Calculated properties

At the r²SCAN+U level, iron oxide (Fe$_{17}$O$_{18}$) in P-1 shows an incompressibility of 166 GPa.

At the r²SCAN level, Ca$_2$Ni$_{15}$Zn$_2$ intermetallic in R-3m shows an incompressibility of 148 GPa.

According to r²SCAN+rVV10, In$_2$GeSe$_4$ in C2/m has an incompressibility of 52 GPa.

At the r²SCAN+rVV10 level, C$_{18}$H$_{20}$N$_4$NiO$_6$ in P-1 shows an incompressibility of 25 GPa.

According to r²SCAN, Ti2Ta2NbC5 in R3m has an incompressibility of 300 GPa.

At the r²SCAN level, CaLaMg10 in Pmmm shows an incompressibility of 36 GPa.

According to r²SCAN+rVV10, indium gallium aluminum antimonide (InGaAlSb$_3$) in Imm2 has an incompressibility of 53 GPa.

At the r²SCAN level, Ti2CrGa in P4/mmm shows an incompressibility of 139 GPa.

According to r²SCAN, calcium gold zinc silicide (Ca$_2$Au$_4$ZnSi$_3$) in P-4m2 has an incompressibility of 100 GPa.

At the r²SCAN+rVV10 level, strontium antimonide (SrSb$_2$) in P2$_1$/m shows an incompressibility of 37 GPa.

According to r²SCAN, VW$_4$Mo$_3$ intermetallic in Immm has an incompressibility of 288 GPa.

According to r²SCAN, NbRh$_5$ intermetallic in Cmmm has an incompressibility of 270 GPa.

According to r²SCAN, silver magnesium fluoride (Ag$_2$MgF$_5$) in Pbcn has an incompressibility of 38 GPa.

At the r²SCAN level, ErAu4 in I4/m shows an incompressibility of 132 GPa.

According to r²SCAN, gadolinium rhodium silicide (GdRh$_3$Si$_2$) in P6/mmm has an incompressibility of 188 GPa.

At the r²SCAN+U level, lead vanadium oxide (PbV$_6$O$_{11}$) in Cc shows an incompressibility of 167 GPa.

According to r²SCAN, LaPtGa5 in P4/mmm has an incompressibility of 85 GPa.

At the r²SCAN level, Zr$_2$Ni$_7$ intermetallic in C2/m shows an incompressibility of 197 GPa.

At the r²SCAN level, YIr$_2$In$_7$ intermetallic in I4/mmm shows an incompressibility of 88 GPa.

According to r²SCAN, Y3Ni2Ga7 in Cmmm has an incompressibility of 94 GPa.

According to r²SCAN, ScMgCuGa in F-43m has an incompressibility of 82 GPa.

At the r²SCAN level, Bi$_6$Ti$_3$TeO$_{18}$ in P1 shows an incompressibility of 80 GPa.

According to r²SCAN, hafnium titanium silicide (HfTiSi$_4$) in Amm2 has an incompressibility of 135 GPa.

According to r²SCAN, SnSiF$_6$ in C2/c has an incompressibility of 28 GPa.